Simulation summary

## P42/mnm IrO2(100) on P42/nmc ZrO2(100)
r2SCAN+rVV10 results
shortest film–substrate distance: 1.93 Å
interface dipole: 2.03 eV

## In (101) (I4/mmm) on top of Cs2PtC2 (10-10) (P-3m1)
r2SCAN+rVV10 results
shortest film–substrate distance: 3.91 Å
interface dipole: 2.27 eV

## Pt3Te4 (0001) (R-3m) on top of LaYO3 (110) (Pnma)
r2SCAN+rVV10 results
shortest film–substrate distance: 1.99 Å
interface dipole: 1.72 eV

## Ir (110) (Fm-3m) on top of BaSiN2 (010) (Cmce)
r2SCAN+rVV10 results
shortest film–substrate distance: 2.29 Å
interface dipole: 4.47 eV

## HfSiS (001) (P4/nmm) on top of LiCl (100) (Fm-3m), lattice match 2
r2SCAN+rVV10 results
shortest film–substrate distance: 3.29 Å
interface dipole: 0.124 eV

## Fm-3m Rh2P(100) on Fm-3m MgO(100)
r2SCAN+rVV10 results
shortest film–substrate distance: 2.28 Å
interface dipole: 1.80 eV

## SiO2 (100) (P41212) on top of BeF2 (10-10) (P3121)
r2SCAN+rVV10 results
shortest film–substrate distance: 1.51 Å

## I4/m Ti5Te4(100) on R-3m Ba3As2O8(0001)
r2SCAN+rVV10 results
shortest film–substrate distance: 3.19 Å
interface dipole: 0.609 eV

## W (100) (Pm-3n) on top of MgS (100) (Fm-3m), lattice match 2
r2SCAN+rVV10 results
shortest film–substrate distance: 2.53 Å
interface dipole: 2.13 eV

## Ta3S2 (010) (Aem2) on top of AlN (11-20) (P63mc)
r2SCAN+rVV10 results
shortest film–substrate distance: 2.56 Å
interface dipole: -0.186 eV

## Pt (100) (Fm-3m) on top of ZnS (100) (F-43m), lattice match 2
r2SCAN+rVV10 results
shortest film–substrate distance: 2.28 Å
interface dipole: -0.545 eV

## Pt (111) (Fm-3m) on top of Li3Sb (111) (Fm-3m)
r2SCAN+rVV10 results
shortest film–substrate distance: 2.36 Å
interface dipole: 2.61 eV

## ZrSi (010) (Cmcm) on top of SrS (100) (Fm-3m)
r2SCAN+rVV10 results
shortest film–substrate distance: 2.74 Å
interface dipole: 1.27 eV

## Pt (100) (Fm-3m) on top of BN (110) (F-43m)
r2SCAN+rVV10 results
shortest film–substrate distance: 2.08 Å
interface dipole: 0.353 eV

## Bi (01-12) (R-3m) on top of CdSe (10-10) (P63mc)
r2SCAN+rVV10 results
shortest film–substrate distance: 3.13 Å
interface dipole: -0.843 eV

## ScB2 (10-11) (P6/mmm) on top of HfO2 (111) (Fm-3m)
r2SCAN+rVV10 results
shortest film–substrate distance: 1.46 Å
interface dipole: 0.240 eV

## Im-3m Na(100) on Pa-3 MgSe2(100)
r2SCAN+rVV10 results
shortest film–substrate distance: 2.69 Å
interface dipole: -1.64 eV

## FeCo (110) (Pm-3m) on top of SnO2 (100) (P42/mnm)
r2SCAN+rVV10 results
shortest film–substrate distance: 1.89 Å
interface dipole: -1.08 eV

## Ti (10-10) (P63/mmc) on top of RuSb2 (010) (Pnnm)
r2SCAN+rVV10 results
shortest film–substrate distance: 2.54 Å
interface dipole: -0.668 eV

## Fm-3m LuS(100) on Fm-3m NaCl(100)
r2SCAN+rVV10 results
shortest film–substrate distance: 2.70 Å
interface dipole: 1.36 eV

## CoSn2 (101) (I4/mcm) on top of In6WO12 (12-3-1) (R-3)
r2SCAN+rVV10 results
shortest film–substrate distance: 1.90 Å
interface dipole: -0.264 eV

## Fm-3m Al(100) on I4/mmm Ba4Sb2O(001)
r2SCAN+rVV10 results
shortest film–substrate distance: 2.74 Å
interface dipole: 1.23 eV

## Fm-3m Au(100) on Pnma Pt2Ge3(100)
r2SCAN+rVV10 results
shortest film–substrate distance: 2.52 Å
contact potential: 0.405 eV

## I4/mcm TiSb2(110) on I41/amd ZrSiO4(110)
r2SCAN+rVV10 results
shortest film–substrate distance: 2.01 Å
interface dipole: 0.145 eV

## LaPd3 (111) (Pm-3m) on top of BN (0001) (P63/mmc)
r2SCAN+rVV10 results
shortest film–substrate distance: 3.10 Å
interface dipole: 0.822 eV

## Ru (10-10) (P63/mmc) on top of BaWO4 (001) (I41/a), lattice match 2
r2SCAN+rVV10 results
shortest film–substrate distance: 2.02 Å
interface dipole: 1.07 eV

## P-6m2 NbN(10-10) on Fm-3m LiH(100)
r2SCAN+rVV10 results
shortest film–substrate distance: 1.96 Å
interface dipole: 1.24 eV

## Ti3Al (20-21) (P63/mmc) on top of CuI (110) (F-43m)
r2SCAN+rVV10 results
shortest film–substrate distance: 2.36 Å
interface dipole: -0.0297 eV

## ScSb (100) (Fm-3m) on top of MgO (100) (Fm-3m)
r2SCAN+rVV10 results
shortest film–substrate distance: 2.39 Å
interface dipole: 2.08 eV

## Hf (0001) (P63/mmc) on top of CaO2H2 (0001) (P-3m1)
r2SCAN+rVV10 results
shortest film–substrate distance: 2.17 Å
interface dipole: 3.37 eV

## P-3m1 Ta2C(10-10) on P63mc AlN(10-10)
r2SCAN+rVV10 results
shortest film–substrate distance: 2.00 Å
interface dipole: 0.544 eV

## Fm-3m CaO(100) on P41212 SiO2(100), fit 2
r2SCAN+rVV10 results
shortest film–substrate distance: 1.63 Å